At the LDA level, the (20-21) Ti3RhC2 surface (space group P63/mmc) shows a γ_surf of 2.57 J m-2.
According to r²SCAN, the (110) Ca2Zn7Al surface (space group P-4m2) has a γ_surf of 1.03 J m-2.
At the r²SCAN level, the (213) surface of chalcopyrite CdSnP2 (space group I-42d) (remark: may be polar) shows a γ_surf of 0.83 J m-2.
At the r2SCAN+U+rVV10 level, the (111) surface of Ba2Ag2O5 (space group Pna21) (remark: perhaps lowered by a distortion) shows a γ_surf of 0.89 J m-2.